DFT results

Within DFT (r2SCAN), trigonal barium lead mercury fluoride (BaPbHgF₆) in P3m1, #156 is found to have a r2SCAN-calculated ε_inf of 2.90. La2InAlO6 in R-3 was studied in DFT (r2SCAN), where its r2SCAN-calculated ε_inf equals 4.42. α-quartz silica was studied in DFT (r2SCAN), where its r2SCAN-calculated ε_inf equals 2.37. Experimentally, it has an electronic permittivity of 2.4 (α-quartz). Within DFT (r2SCAN), Li2CdGeS4 in Pmn21 is found to have a r2SCAN-calculated ε_inf of 4.54. SrNb2O6 in P63/mcm was studied in DFT (r2SCAN), where its r2SCAN-calculated ε_inf equals 4.10. Within DFT (r2SCAN), MgP4 in P21/c is found to have a r2SCAN-calculated ε_inf of 8.98. orthorhombic K₃SbO₄ in Pmn2₁, #31 was studied in DFT (r2SCAN), where its r2SCAN-calculated ε_inf equals 2.39. Within DFT (r2SCAN), cristobalite-like germanium diselenide in I4̄2d, #122 is found to have a r2SCAN-calculated ε_inf of 6.65. orthorhombic barium thiosilicate in Pnma, #62 was studied in DFT (r2SCAN), where its r2SCAN-calculated ε_inf equals 4.56. K2NaAlAs2 in Ibam was studied in DFT (r2SCAN), where its r2SCAN-calculated ε_inf equals 5.75. Within DFT (r2SCAN), CsAgHgSe2 in Cmme is found to have a r2SCAN-calculated ε_inf of 6.80. Within DFT (r2SCAN), monoclinic barium magnesium mercury phosphide (Ba₄MgHgP₄) in Cm, #8 is found to have a r2SCAN-calculated ε_inf of 8.94. Within DFT (r2SCAN), orthorhombic Sn₂BiSe₂Br₃ in Cmc2₁, #36 is found to have a r2SCAN-calculated ε_inf of 7.53. Within DFT (r2SCAN), trigonal rubidium hexafluorohafnate in P3̄m1, #164 is found to have a r2SCAN-calculated ε_inf of 2.17. Within DFT (r2SCAN), double perovskite barium indium niobate is found to have a r2SCAN-calculated ε_inf of 4.53. Within DFT (r2SCAN), tetragonal lithium barium arsenide (Li₂BaAs₂) in I4/mmm, #139 is found to have a r2SCAN-calculated ε_inf of 9.98.